According to DFT-r2SCAN, a (110)-oriented intermetallic MnFeCo surface (I4mm, no. 107) has a surface formation energy of 2.19 J m-2.
At the DFT-r2SCAN level, the (001) surface of Ti4ON4 (Cmcm) shows a surface formation energy of 1.10 J m-2.
At the r²SCAN+rVV10 level, the (100) face of bismuth tin telluride Bi₂Sn₃Te₃ (Pm3̄m, no. 221) shows a surface formation energy of 0.39 J m-2.
According to DFT-r2SCAN, the (111) face of sodium osmium vanadium oxide Na₂OsVO₆ (C2/m, no. 12) (remark: perhaps lowered by a distortion) has a surface formation energy of 0.92 J m-2.
At the DFT-PBEsol level, a (210)-oriented intermetallic Ti₄MnAl₃ surface (P4/mmm, no. 123) shows a surface formation energy of 2.09 J m-2.
At the r²SCAN+D4 level, a (011̄8)-oriented As₂Te₃ surface (R3c, no. 161) (remark: perhaps lowered by a distortion) shows a surface formation energy of 0.24 J m-2.
According to DFT-r2SCAN, the (211) surface of Mg3ZnS4 (P-43m) has a surface formation energy of 0.89 J m-2.
At the DFT-r2SCAN level, a (111)-oriented double perovskite Ba₂CaIrO₆ surface shows a surface formation energy of 1.16 J m-2.
At the r²SCAN+U+rVV10 level, a (100)-oriented MgMnSiO₄ olivine surface shows a surface formation energy of 1.09 J m-2.
According to DFT-r2SCAN, a (331)-oriented L21 Rh₂MnGe surface has a surface formation energy of 1.70 J m-2.
At the DFT-r2SCAN level, the (101) face of manganese boride Mn₃B₂ (Cmmm, no. 65) shows a surface formation energy of 2.28 J m-2.
According to r²SCAN+rVV10, a (001)-oriented Bi₂Sb₂TeSe₅ surface (P2₁/m, no. 11) has a surface formation energy of 0.13 J m-2.
According to r²SCAN+rVV10, the (001) face of yttrium cadmium sulfide Y₂CdS₄ (I4̄m2, no. 119) has a surface formation energy of 0.75 J m-2.
At the r²SCAN+U level, a (101̄0)-oriented Mg₂Fe₃SbO₉ surface (P6₃/mcm, no. 193) shows a surface formation energy of 1.26 J m-2.
According to DFT-r2SCAN, a (301)-oriented intermetallic Ti₄MoNi₃ surface (P4/mmm, no. 123) (non-spin-polarized) has a surface formation energy of 2.26 J m-2.
At the DFT-r2SCAN level, the (010) face of yttrium vanadium oxide YVO₄ (Cmc2₁, no. 36) shows a surface formation energy of 0.71 J m-2.
At the r²SCAN+rVV10 level, the (10-1) surface of CsTl3In4Se6 (C2/m) (remark: perhaps lowered by a distortion) shows a surface formation energy of 0.37 J m-2.
According to DFT-r2SCAN, the (201) surface of Co3Ni4Pt (P4/mmm) has a surface formation energy of 2.03 J m-2.
At the r²SCAN+rVV10 level, the (10-11) surface of K2Sb2Te3 (R-3m) (remark: perhaps lowered by a distortion) shows a surface formation energy of 0.01 J m-2.
At the DFT-r2SCAN level, the (111) face of chromium tungsten oxide Cr₂WO₇ (Cm, no. 8) (remark: perhaps lowered by a distortion) shows a surface formation energy of 0.24 J m-2.
At the DFT-r2SCAN level, a (100)-oriented intermetallic Mn₃Al surface (Pm3̄m, no. 221) shows a surface formation energy of 1.73 J m-2.
According to r²SCAN+U, the (112̄0) face of manganese hafnium oxide MnHfO₃ (R3c, no. 161) has a surface formation energy of 1.57 J m-2.
According to DFT-r2SCAN, a (011)-oriented La₁₁CoNiSb₁₀Te surface (P1, no. 1) has a surface formation energy of 0.86 J m-2.
According to DFT-r2SCAN, the (311̄) face of zirconium niobium carbide Zr₂Nb₂C₃ (C2/m, no. 12) has a surface formation energy of 2.03 J m-2.
According to DFT-r2SCAN, a (010)-oriented Ti₄MnInGaAl surface (Pmmm, no. 47) has a surface formation energy of 1.70 J m-2.
At the r²SCAN+rVV10 level, a (110)-oriented NO₂ surface (P1, no. 1) shows a surface formation energy of 0.12 J m-2.
According to DFT-r2SCAN, the (1-11) surface of Rb2Se2O7 (P1) has a surface formation energy of 0.16 J m-2.
At the DFT-r2SCAN level, the (112̄) face of cadmium thallium bismuth arsenide Cd₄TlBiAs₄ (P2/m, no. 10) (remark: perhaps lowered by a distortion) shows a surface formation energy of 0.35 J m-2.
According to r²SCAN+U, the (100) face of rubidium silver nickel fluoride RbAgNiF₆ (F4̄3m, no. 216) has a surface formation energy of 0.48 J m-2.
At the DFT-r2SCAN level, the (11-20) surface of Ti2GaB2 (P-6m2) shows a surface formation energy of 2.50 J m-2.
According to DFT-r2SCAN, the (011) surface of Li2La2Ge3 (Cmcm) has a surface formation energy of 0.97 J m-2.
According to r²SCAN+rVV10, the (001) face of lithium silver iron telluride LiAgFe₂Te₄ (I4̄, no. 82) (remark: may be polar) has a surface formation energy of 0.46 J m-2.